Calculated properties

r²SCAN+U gives Na6Fe2(CO3)4(SO4) [Fddd] an unsigned quadrupole coupling constant (QCC) of S of 0.022 MHz and a S NQR frequency ν_NQR (highest line) of 0.012 MHz.
r²SCAN+U predicts that Tl2Cu(CO3)2 (thallium copper carbonate) [P21/c] has an average net Bader charge per Tl atom of 0.81 e, an average net Bader charge per Cu atom of 1.22 e, an average net Bader charge per C atom of 2.34 e and an average net Bader charge per O atom of -1.26 e.
r²SCAN predicts that SrIr2In9 [P6/mmm] has an atomic volume of 24.5 A^3/atom.
r²SCAN gives Sc6GeSe2S3 [C2/m] a distance between the nearest scandium and sulfur atoms of 2.60 Å, a distance between the nearest scandium and germanium atoms of 2.65 Å and a distance between the nearest scandium and selenium atoms of 2.75 Å.
r²SCAN+U gives Sr2CuAtO6 [I4/m] a formation energy per atom of -1.70 eV atom⁻¹.
r²SCAN+U predicts that Na3Fe2SbO6 [C2/m] has an O 2p orbital occupancy per atom of 5.2 and an occupied O 2p band centre relative to the VBM of -3.80 eV.
r²SCAN gives Pd5Bi3 [Cmcm] a width of the photon-energy range with hyperbolic dispersion of 0.00 eV and an average imaginary part of the interband relative permittivity (800–2500 nm) of 54.
r²SCAN gives EuZnSn [Pnma] (remark: metallic, and in good metals electrons carry most of the heat) a B/G of 1.42, a P-wave velocity VP of 3.62 km/s, a S-wave velocity VS of 2.18 km/s, a mean sound speed of 2.41 km/s, a Debye temperature of 246 K and a glass limit of κ_lat of 0.52 W/(m·K).
r²SCAN+rVV10 gives La2Sn3Bi3 [Pmmm] a width of the photon-energy range with hyperbolic dispersion of 0.00 eV and an average imaginary part of the interband relative permittivity (800–2500 nm) of 44.
r²SCAN predicts that K4V2O5S2 [C2/m] has a S 3p orbital occupancy per atom of 4.9 and an occupied S 3p band centre relative to the VBM of -1.20 eV.
r²SCAN+U+rVV10 gives CsTl2MnCl5 [I4/mcm] an occupied Mn 3d band centre relative to the VBM of -2.84 eV, a Cl 3p orbital occupancy per atom of 5.6 and an occupied Cl 3p band centre relative to the VBM of -1.99 eV.
r²SCAN gives Ti2CuGa [P4/mmm] an average imaginary part of the interband relative permittivity (800–2500 nm) of 30.